First-principles data

Compound, Space group, Case, Theory, Remark, Result, expt.
BiSBr, "P21/m, #11", "ultrathin sheet, 1-layer", GLLB-SC, -, calculated bandgap 3.07 eV, "bulk BiSBr (SbSI type, Pnma): band gap = 1.88 eV"
D022 NbPd3, -, "Si_Pd (site 1 of 2), 16.7% Si-doped", OFR2, -, electronic DOS in a window of about ±0.4 eV centered on the Fermi energy 0.638 states/eV per atom, -
TlMo2O2Cl7, "P-1, #2", "V_O[0] (site 1 of 2), 24-atom cell, chemical potentials of the pure elements", HSE06, doubtful: it includes the strain energy of another functional's geometry, defect formation energy 3.01 eV, -
ZrNH, "F-43m, #216", "V_Zr[0], 48-atom supercell", r2SCAN, -, calculated widest DOS gap near the Fermi level E_F 1.918 eV; calculated E_LUMO − E_HOMO 0.000 eV, -
Ga2SSe2, "I41md, #109", "V_S[0], 30-atom supercell", HSE06, -, mean outward NN displacement Δr around the defect -0.173 angstrom; maximum atomic displacement in the host lattice 0.189 angstrom, -
ordered PbSe0.375Te0.625, "P2/m, #10", -, PBEsol, doubtful: the gap is so narrow that the bands may be inverted, average electron effective mass 0.12 m_e, -
YB2C, Pbam, "(100) surface, 10.0 Å film", PBEsol, -, E_vac − E_F 3.09 eV, -
CrNi4(110), "I4/m, #87", 7.8 Å thick, r2SCAN, -, E_vac − E_F 4.51 eV, -
Mg2SiO4, Fddd, "(010) surface, 7.0 Å film", HSE06, -, mean NN distance 1.740 angstrom; film thickness t from the outermost nuclear positions 6.446 angstrom; minimum nearest-neighbour distance 1.609 angstrom, -
Co2NiCu3(11-20), "P3m1, #156", 6.2 Å thick, r2SCAN, -, magnetic moment per atom 0.74 Bohr magnetons per atom, -
Mg2ZnCoF8, P-1, -, TPSS, -, magnetic moment per atom 0.25 Bohr magnetons per atom, -
W2MoCo3(110), "Pmm2, #25", 8.5 Å thick, SOGGA, -, calculated bandgap 0.00 eV, -